[DFT (r2SCAN)] La2MgRuO6 in P21/c: calculated lowest direct bandgap = 0.42 eV
[DFT (r2SCAN)] BiMg2O4 in C2/m, #12: volumetric mass density = 5.93 g/cc, formation energy with respect to competing phases = 135 meV per atom, cohesion energy = 4.48 eV/atom
[DFT (PBEsol)] calcite-type GaBO3 in R-3c: magnetic moment per atom = 0.0 Bohr magnetons per atom
[r2SCAN+rVV10] chalcopyrite BeGeAs2: volumetric mass density = 4.90 g/cc, formation energy with respect to competing phases = -65 meV per atom, cohesion energy = 3.76 eV/atom
[DFT (r2SCAN)] Sr9Cu2Zn4O14 in C2/m, #12: heat of formation = -2.4 eV/atom
[r2SCAN+rVV10] Ge2SbTe4 in C2/m, #12, fluorine in an interstitial position: partial atomic volume of a single added F atom = 41.1 Å³, net spin moment change of the simulation cell after inserting one fluorine atom = 0.00 μ_B
[G0W0@r2SCAN (with r2SCAN's spin-orbit coupling added)] Ba2CdSe3 in Pnma, #62: calculated lowest direct G₀W₀ quasiparticle gap including SOC = 2.99 eV, calculated ΔEg (direct minus fundamental, SOC-corrected G0W0) = 0.00 eV
[RPBE] Ba3Ru2O9(10-14) slab in R-3m, #166: DFT-RPBE adsorption energy E_ads of O = 2.70 eV
[DFT (r2SCAN)] Rh2Be2Zn in P4/mbm: volumetric mass density = 8.69 g/cc, formation energy with respect to competing phases = -3 meV per atom, cohesion energy = 4.60 eV/atom, N(EF) = 0.20 per eV per atom
[DFT (r2SCAN)] NdIr2Al2 in P4/nmm, #129: volumetric mass density = 10.49 g/cc, formation energy with respect to competing phases = -13 meV per atom, N(EF) = 0.42 per eV per atom
[DFT (r2SCAN)] ZrCo2B2 in I4/mmm, #139: compression modulus = 244 GPa
[r2SCAN+U] KYMnWO6 in P21, #4: formation energy E_f of the most favorable swap defect between two different elements = 1.14 eV
[r2SCAN+rVV10] CuHg8As8P7 in Cm, #8: compression modulus = 34 GPa
[DFT (r2SCAN)] NaGeSb in P63mc, #186: compression modulus = 31 GPa
[r2SCAN, quasi-harmonic to first order] ScGe3 in Cmcm, #63: mean linear thermal expansion coefficient at 300 K from r2SCAN = 14.4 ×10⁻⁶ K⁻¹, average linear thermal expansion coefficient from 300 to 1000 K calculated with r2SCAN = 15.0 ×10⁻⁶ K⁻¹, average Grüneisen parameter at 300 K (r2SCAN) = 1.69, thermal pressure coefficient αK_T at 300 K calculated with r²SCAN = 3.61 MPa/K
[r2SCAN+rVV10] RuVTe3 in P21/m, #11: heat of formation = -0.2 eV/atom
[HSEsol] InGa3As4 in P-43m: calculated bandgap energy = 1.0 eV [experiment: In0.25Ga0.75As (alloy, F-43m): band gap = 1.18 eV (film, strained on GaAs, optical measurement)]
[r2SCAN+rVV10] GeSiS4 in I-4, #82: heat of formation = -0.6 eV/atom
[DFT (r2SCAN)] LiPr2Zn16(0001) slab in R3m, #160: adsorption energy of the undissociated CH4 molecule with the r²SCAN meta-GGA = -0.25 eV
[DFT (r2SCAN)] trigonal LaSc3(BO3)4: G = 47 GPa, elastic modulus (E) = 129 GPa
[r2SCAN+rVV10] Ca2GaSnN in P21/m, #11: calculated bandgap energy = 0.0 eV
[hybrid DFT (HSE06)] Na2BeSiO4 in Pca21: calculated bandgap energy = 6.6 eV
[r2SCAN, for its lowest face] Sr2NbO4 in I4/mmm, #139: specific surface energy = 0.87 J m-2
[an optimally tuned hybrid (PBE-based, with a spin-orbit correction)] Mg2CdZnSe4 in I-42m, #121: min. direct gap minus Eg (optimally tuned hybrid DFT) = 0.00 eV